DFT results

ScIrS3 (P21/m) was studied in r2SCAN+rVV10, where its energy of formation equals -1.26 eV per atom.
Mg4Si (R-3m) was studied in r2SCAN meta-GGA, where its volume equals 22.4 Å³ per atom.
PtAlCrSe4 (C2/m) was studied in r2SCAN+rVV10 (remark: the magnetic order is undecided), where its largest atomic moment equals 3.42 μB, its magnetisation equals 0.02 T, its size of the spin polarisation at Fermi level equals 2 % and its lead of parallel spins over the best other order equals 0.0 meV per magnetic atom.
Within r2SCAN+U, Fe3TiO6 (Pna21) is found to have a volume of 11.1 Å³ per atom.
Within r2SCAN meta-GGA, VMn (Pm-3m) is found to have a largest atomic moment of 2.62 μB, a magnetisation of 0.09 T and a size of the spin polarisation at Fermi level of 6 %.
Within HSE06 hybrid DFT, Fe2GeO5 (P-1) is found to have a volume of 11.1 Å³ per atom.
MoFeSi (Cmcm) was studied in r2SCAN meta-GGA, where its net moment equals 0.00 μB per atom.
FeGa (Pm-3m) (u: 9.0, double counting: fixed, bands: r2scan, kelvin: 600) was studied in r2SCAN+DMFT at 600 K with U = 9 eV and a fixed double counting, where its magnetic ions' share of the states at the poorer edge of the gap by DMFT, taken as 0 if there is no gap or a wide band sets it equals 0.00 %.